Calculated properties

| Crystal | Symmetry | Case | Theory | Remark | Result |
|---|---|---|---|---|---|
| the reaction AlH(CH3)2I* + TiI3* → Ti(CH3)I3* + AlH(CH3)I* on Al-terminated Al3Ti(110) | - | - | harmonic transition-state theory on RPBE//rev-vdW-DF2 | - | 300 °C reverse rate constant per site at unit coverages, log10(k/s⁻¹) 3.9 |
| N2 adsorbed on Si-CH3-terminated a-SiO2 (4.1 Si-CH3 nm⁻²) | - | non-dissociative adsorption, θ = 0.69 nm⁻² | r2SCAN+rVV10 | one small patch, and a learned potential made the glass | nearest nonbonded approach of adsorbate N to surface O 3.16 Å; largest Δd(N-N) on adsorption 0.001 Å |
| F on O's site in amorphous In-Ga-Zn oxide (In:Ga:Zn = 4:1:1) | - | at an O site originally bonded to Ga at 1.85 Å, Ga at 1.87 Å, In at 2.13 Å, Fermi level at the conduction band minimum, against ½F2 and ½O2 | HSE06 (relaxed in HSE06) | a learned potential made the glass; not checked against measurements; one site in one model; includes a lasting rearrangement of the glass | formation energy at charge -1 2.49 eV |
| a-InGaZnO (In:Ga:Zn = 1:3:2) | - | Zn atom (bonded to 4 O at 1.94 to 2.17 Å), defect-free quenched configuration #2 | r2SCAN with semicore states | such values missed their lab check; a learned potential made the glass | ⁶⁷Zn quadrupolar coupling constant C_Q 33.1 MHz |
| parallel InSe homobilayer undergoing a sliding-induced stacking transition from AbbA BccB to AbbA CaaC | - | εxx = εyy = -1%, atomic planes listed from the bottom, A/B/C for anions and a/b/c for cations | rev-vdW-DF2 | not checked against measurements; sensitive to the choice of valence shells | shear domain-wall energy per unit length in the FK model 0.625 eV/nm; line energy of a tensile domain wall in the Frenkel-Kontorova model 1.048 eV/nm; tensile domain wall width (Frenkel-Kontorova model) 5.85 nm |
| a-InGaZnO4 (cooling rate 270 K/ps) | - | O atom (bonded to 2 In and 1 Zn; 2.86 Å from the defect) at an O vacancy holding one H (charge -1; as H on metal; the missing O was bonded to 1 In, 1 Ga and 2 Zn; nearest metals Ga at 1.9 Å, Zn at 2.4 Å, Zn at 2.5 Å, In at 2.9 Å and Ga at 3.4 Å) | r2SCAN | such values missed their lab check; a learned potential made the glass; it may ionize in a larger cell; metals trap two of the electrons, and in HSE06 such forms are almost never as stable as charge +1 | ¹⁷O C_Q 4.29 MHz; quadrupolar asymmetry parameter ηQ 0.28 |
| wurtzite Ga0.75Sc0.25N with Y on 8.33% of the cation sites | - | stress-free, one quasi-random Ga32Sc12Y4N48 cell, single domain | HSE06 | the same calculation in r2SCAN+rVV10 missed its lab check | piezoelectric strain constant d33 13.7 pm/V; piezoelectric strain constant d31 -5.2 pm/V; piezoelectric strain constant d15 -3.4 pm/V; d33,f piezo coefficient of a clamped thin film (c-axis direction) 8.23 pm/V |
| reaction Ti(N(CH3)2)2(Cp)* → Ti(N(CH3)2)(Cp)* + N(CH3)2* on Si-terminated C49-TiSi2(021) (axes a < c < b) | - | - | harmonic transition-state theory on r2SCAN+rVV10//rev-vdW-DF2 | the same calculation in rev-vdW-DF2 missed its lab check on barriers; the saddle has no imaginary mode on a rigid slab | log10 of the rate constant of the forward reaction in s⁻¹ at 200 °C 10.5; log10 of the rate constant of the forward reaction in s⁻¹ at 300 °C 10.8; log10 of the rate constant of the forward reaction in s⁻¹ at 400 °C 11.1; 300 °C reverse rate constant per site at unit coverages, log10(k/s⁻¹) 3.1 |
| amorphous Al2O3 with 7.2 OH per nm² | - | reaction O-H* + MoO2Cl2 → O-MoO2Cl* + HCl at a full inhibitor layer of isopropanol (bound by iPrOH + OH* → C3H7O* + H2O; 3.6 per nm²), 1.11 nm² cell, gas at 10 Pa | transition-state theory on r2SCAN+rVV10 | not checked against measurements; one patch of a glass that a learned potential made; the slab has a lower form; with estimated vibrations | log10 of the net rate per site in s⁻¹ at 250 °C, ignoring competing reactions -0.9; log10 of the net rate per site in s⁻¹ at 400 °C, ignoring competing reactions -1.0; log10 of the net rate per site in s⁻¹ at 550 °C, ignoring competing reactions -1.1 |
| one H2O molecule incorporated in a-In2O3 (intact or as two OH groups) | - | at a site beside a void where it rests at charge 0 as two hydroxyls, with O bonded to In at 2.20 Å, In at 2.23 Å, and O bonded to In at 2.20 Å, In at 2.35 Å, In at 2.42 Å, Fermi level at the conduction band minimum, against water vapour | HSE06 | a learned potential made the glass; not checked against measurements, and a related check on crystals missed; without dispersion; one site in one model | formation energy at charge 0 -1.23 eV |
| Pt(MeCp)Me3 adsorbed on bare Ru(0001) | - | non-dissociative adsorption, θ = 0.99 nm⁻² | r2SCAN+rVV10 | this method missed its lab check; partly dissociated, with a bond stretched by over 18%; at best metastable, as a reacted form is lower in r2SCAN+rVV10 | adsorption energy (negative if bound) -1.84 eV |
| clean molybdenum (110) surface | - | benzotriazole adsorbed, surface cell area 1.12 nm² | transition-state theory on rev-vdW-DF2//r2SCAN+rVV10 | this method missed its lab check on desorption | Ea(molecular desorption, 250 °C) in the Arrhenius rate law 3.77 eV; common logarithm of k_des in s⁻¹ for the molecularly adsorbed species leaving intact at 150 °C -25.4; common logarithm of k_des in s⁻¹ for the molecularly adsorbed species leaving intact at 250 °C -16.8; common logarithm of k_des in s⁻¹ for the molecularly adsorbed species leaving intact at 350 °C -11.0; common logarithm of k_des in s⁻¹ for the molecularly adsorbed species leaving intact at 450 °C -6.9 |
| disordered RuO2 adlayer on Ru(0001) with surface OH coverage of 3.8 per nm² (model of native RuOx on Ru) | - | reaction O-H* + Ru(tmm)(CO)3 → O-Ru(CO)3(tmm·H)* (Ru(tmm)(CO)3 = tricarbonyl(trimethylenemethane)ruthenium) at a full inhibitor layer of bis(dimethylamino)dimethylsilane (bound by SiMe2(NMe2)2 + H* → SiC4H12N* + C2H7N; 1.9 per nm²), less one molecule per cell,, surface cell area 1.57 nm² | r2SCAN+rVV10 | not checked against measurements; one patch of a glass that a learned potential made; other bonds change too | energy of the adsorbed products relative to the separated reactants -1.13 eV |
| ordered Hf0.5Zr0.5O2 | Pc | Y at the Hf position (Y_Hf), net spin moment: 2 μB for charge +1, 1 μB for charge 0, metastable defect configuration for charge 0 | r2SCAN | the same atoms are lower as another defect; one charge would lose its carrier to a band; such values missed their lab check | effective vibrational quantum ħΩ at charge +1 along the generalized coordinate Q between charge states +1 and 0 22 meV; ΔE_rel at q = 0, initial geometry q = +1 0.78 eV; Huang–Rhys factor in charge state 0, starting from the geometry of charge state +1 20; effective vibrational quantum ħΩ at charge 0 along the generalized coordinate Q between charge states +1 and 0 29 meV; PL band width W(0 K) for electron capture by the +1 state 0.42 eV |
| Al3V (101) | I4/mmm | outer planes as cut: V/Al/Al/Al at depths of 0.0/0.9/1.7/2.6 Å, axes: 3.8 × 3.8 × 8.3 Å | optB88-vdW//rev-vdW-DF2 | not checked against measurements | workfunction 3.9 eV |
| gas-phase dissociative ionization e⁻ + Mo(NMe2)3 → Mo(NMe2)2 + NMe2⁺ + 2 e⁻ | - | - | B2GP-PLYP-D3(BJ)//ωB97X-D3(BJ) | not checked against measurements; a ground state's spin is unsure; the ion is taken intact, though it has a lower isomer | thermochemical onset at 0 K 12.06 eV |
| the gas-phase dissociation TiH → Ti + H | - | - | B2GP-PLYP-D3(BJ)//ωB97X-D3(BJ) | not checked against measurements; a ground state's spin is unsure | BDE(0 K) 2.10 eV |
| layered hexagonal (held flat) AlN with B on 12.5% of the cation sites and Y on 12.5% of the cation sites | - | stress-free, one quasi-random Al36B6Y6N48 cell | r2SCAN+rVV10 | - | volume per cation 21.03 Å3; lattice parameter ratio c/a 1.270 |
| clean m-HfO2(-111) | - | F atom (bonded to 3 Hf of the surface) of reacted ClF3 (split into ClF (on O) and 2 × F (on Hf)), coverage = 0.76/nm2 | r2SCAN on r2SCAN+rVV10 geometries | other products may be lower | Bader charge on F in the ground state -0.80 e; Bader charge on F in the core-hole state, including the charge of the hole -0.05 e; screening electrons gained by the adsorbate with the core hole (Bader count, which overstates charge transfer) 0.19 |
| amorphous Ga-Zn oxide (Ga:Zn = 2:1) | - | O atom (bonded to 2 Ga and 1 Zn; 2.45 Å from the defect) at an O vacancy holding one H (charge -1; as H on metal; the missing O was bonded to 2 Ga and 2 Zn; nearest metals Ga at 1.1 Å, Ga at 1.7 Å, Zn at 2.5 Å, Ga at 3.2 Å and Zn at 3.4 Å) | LAK on r2SCAN geometries | such values missed their lab check; a learned potential made the glass; metals trap two of the electrons, and in HSE06 such forms are almost never as stable as charge +1; includes a lasting rearrangement of the glass | ¹⁷O C_Q 4.67 MHz |
| α-GaN | - | Li at the Ga position (Li_Ga), charge 0, spin 1, about Cs symmetry, nucleus: Ga with 4 N at 1.92 to 1.96 Å, 1.96 Å from the atom with the most spin, mean of 3 alike | r2SCAN on HSE06 geometries | - | ⁶⁹Ga quadrupolar coupling constant CQ 13.6 MHz; spin density integrated over the atom's Voronoi cell -0.006 electrons |
| W(110) slab with a NH3 adsorbate layer | - | supercell area of 1.14 nm² | rev-vdW-DF2 | at best metastable in rev-vdW-DF2; the program warned about an electronic state | work function at an adsorbate density of 8.8 nm⁻² 2.43 eV; q_Bader per adsorbate (average, 8.8 nm⁻²) -0.12 e |
| polar orthorhombic (Pca21) ZrO2 with Gd on 6.25% of the cation sites and compensating vacancies on 1.56% of the O sites | - | (111) film at -2% biaxial strain, one quasi-random Zr30Gd2O63 cell, uniform polarization reversal with the polar and spacer layers swapping roles | r2SCAN+rVV10 | not checked against measurements; the polar phase is strongly distorted | switching barrier Eb 26.1 meV per formula unit; relative energy of the reversed state (initial state = 0, dopants not redistributed) 14.5 meV per formula unit; Ps = ΔP/2 along the c axis 43.6 μC cm⁻²; spontaneous polarization along the film normal 25.9 μC cm⁻² |
| intermediate of the gas-phase ligand exchange Al(CH3CH(CH3)O)(CH3)2 + AlH3 → AlH(CH3)2 + AlH2(CH3CH(CH3)O) | - | 2S+1 = 1, both reactant-side and product-side bonds present | PW6B95-D3(BJ)//ωB97X-D3(BJ) | not checked against measurements | enthalpy at 298 K with respect to the infinitely separated reactants -194.8 kJ/mol |
| bilayer HfSe2 in antiparallel alignment as it slides from the AbC AcB to the AbC BaC configuration | - | εxx = εyy = -4%, atomic planes listed from the bottom, A/B/C for anions and a/b/c for cations | r2SCAN+rVV10 | not checked against measurements | shear domain-wall energy per unit length in the FK model 0.696 eV/nm; line energy of a tensile domain wall in the Frenkel-Kontorova model 1.135 eV/nm; tensile domain wall width (Frenkel-Kontorova model) 7.92 nm |
| gaseous ReOF3⁺ | - | doublet, cation of: trifluorooxorhenium | ωB97X-D3(BJ) | - | lowest Hirshfeld spin population on a single F atom 0.04; highest Hirshfeld-partitioned spin population at a single F center 0.11 |
| Hf0.5Zr0.5O2:Mg (Pca2₁, 6.25% cation-site substitution, 3.12% of O sites vacant for charge balance) | - | (001) film, equibiaxial strain -2%, one SQS realization, cell contents Hf15Zr15Mg2O62 | r2SCAN | not checked against measurements | lattice parameter a 5.132 Å; b lattice parameter 4.955 Å; c-axis lattice parameter 5.154 Å |
| the gas-phase dissociative ionization e⁻ + WOCl4 → WCl4⁺ + O + 2 e⁻ | - | - | r2SCAN-D4//ωB97X-D3(BJ) | not checked against measurements | thermochemical onset at 0 K 14.33 eV |
| Sn2Ir | Fm-3m | geometry optimized at the r²SCAN level | r2SCAN + Boltzmann transport with a constant relaxation time | this method missed its lab check on Hall coefficients for a constant mean free path | ordinary Hall coefficient for ωcτ ≪ 1 at 295 K (RH < 0 for electrons) 2.73 ×10⁻¹⁰ m³/C |
| Si–N bond scission by N(CH3)4⁺/OH⁻ in water for the Si(OH)3-NH2 cluster model of silicon nitride | - | 3 additional explicit water molecules, 1 M preassociated etchant, associative pathway | ωB97M-V/SMD//B3LYP-D4 | this method missed its lab check | reactant complex (RC) electronic energy relative to infinitely separated reactants -80.3 kJ/mol; electronic energy ΔE of the first TS (formation of the silicon-oxygen bond) with the isolated reactants as zero -34.7 kJ/mol; ΔE_elec of the first intermediate (adduct) vs. separated reactants -70.0 kJ/mol; relative electronic energy of TS2 (H transfer, separated reactants as zero) -50.1 kJ/mol; electronic energy change on forming the second intermediate (an adduct) from the isolated reactants -86.4 kJ/mol; electronic energy of the hydrogen-transfer transition state (TS3) referenced to the infinitely separated reactants -78.7 kJ/mol |
| bare Ru(0001) surface relative to amorphous Al2O3 with 7.2 OH nm⁻² | - | initial uptake of tricarbonyl(trimethylenemethane)ruthenium after the inhibitor acetic acid (100 Pa; a full layer wherever it stays), at 10 Pa precursor | transition-state theory on rev-vdW-DF2//r2SCAN+rVV10 (no better than guessing on published processes) | this method missed its lab check on sticking probabilities; first steps on ideal surfaces, not a film's selectivity; one patch of a glass that a learned potential made; the slab has a lower form; this approach missed its lab check on selectivity; uptake on Al2O3 is rough; uptake on Ru(0001) is rough | log10 of the uptake rate ratio of Ru(0001) to Al2O3 at 150 °C -7.8; log10 of the uptake rate ratio of Ru(0001) to Al2O3 at 250 °C -6.3; log10 of the uptake rate ratio of Ru(0001) to Al2O3 at 350 °C -5.2 |
| pristine (100) surface of TiN | - | reaction Ru(tmm)(CO)3 → Ru(tmm)(CO)2* + CO* (Ru(tmm)(CO)3 = tricarbonyl(trimethylenemethane)ruthenium) at a full inhibitor layer of acetic acid (bound by AcOH → C2H3O2* + ½ H2; 5.6 per nm²), surface cell area 1.78 nm² | r2SCAN+rVV10 | not checked against measurements; from a constrained structure, not a true saddle; its electronic state is in doubt | TS energy relative to separated reactants 2.83 eV; activation energy from the adsorbed state 3.32 eV; inhibitor-induced shift in transition-state energy (inhibited minus uninhibited surface, each at its best site) 3.60 eV |